In2Ag5Au (space group Pbam, #55) | MS-B86bl | average DOS within approximately ±0.4 eV of the Fermi level 0.282 states/eV per atom
Al5Co2Ta (space group I4/mmm, #139), neutral cobalt vacancy (V(Co)), 40-atom host supercell | r²SCAN+rVV10 | average DOS within approximately ±0.4 eV of the Fermi level 0.280 states/eV per atom
AlGaIn4Sb6 (space group C2, #5), tin replacing indium (Sn(In)) (site 1 of 4), x_Sn = 12.5% | MS1 | average DOS within approximately ±0.4 eV of the Fermi level 0.408 states/eV per atom
AgRuY2C (space group P4/mmm, #123), copper replacing silver (Cu(Ag)), site fraction 1/6 | GGA-PBEsol | average DOS within approximately ±0.4 eV of the Fermi level 0.460 states/eV per atom
Pd4Sr3Sb4 (space group Immm, #71), neutral interstitial strontium (Sr(i)), 33-atom host supercell | GGA-PBEsol | average DOS within approximately ±0.4 eV of the Fermi level 0.445 states/eV per atom
ordered LuSe0.75S0.25 (space group Pm-3m, #221), neutral lutetium vacancy (V(Lu)) (next to 6 Se), 32-atom host supercell | r²SCAN | average DOS within approximately ±0.4 eV of the Fermi level 0.412 states/eV per atom
Nb2CaSrO6 (space group I-42m, #121) | r²SCAN+SOC | average DOS within approximately ±0.4 eV of the Fermi level 0.287 states/eV per atom
Sn6InCuAu4 (space group R3, #146), lithium replacing gold (Li(Au)) (site 1 of 4), site fraction 1/8 | GGA-PBEsol | average DOS within approximately ±0.4 eV of the Fermi level 0.398 states/eV per atom
PtSeTe (space group P3m1), Fe substituting for Pt (site 2 of 4), 6.25% Fe | rVV10 | average DOS within approximately ±0.4 eV of the Fermi level 0.406 states/eV per atom | electron spin polarization in an energy window around EF -7.76 % | net μ_spin per cell 0.688 μ_B | largest on-site spin moment 0.779 μ_B
AlAg2Ba (space group P6_3/mmc, #194), palladium replacing silver (Pd(Ag)), site fraction 1/16 | HSE06 | average DOS within approximately ±0.4 eV of the Fermi level 0.466 states/eV per atom
ordered Ta0.4Nb0.6Ru (space group P2/m, #10), neutral tantalum vacancy (V(Ta)), 30-atom host supercell | r²SCAN | average DOS within approximately ±0.4 eV of the Fermi level 0.656 states/eV per atom
Al2Cu4HfSr (space group P-6m2, #187), zinc replacing copper (Zn(Cu)) (7-fold site), site fraction 1/16 | GGA-PBEsol | average DOS within approximately ±0.4 eV of the Fermi level 0.440 states/eV per atom